Ti at the fcc Cu Σ27(115)[1-10] symmetric tilt grain boundary, most open Cu substitutional site, solute coverage 1/1.00 nm⁻² by DFT-r2SCAN (remark: this method missed its lab check) => segregation energy from a substitutional site in bulk Cu (negative if bound) -0.41 eV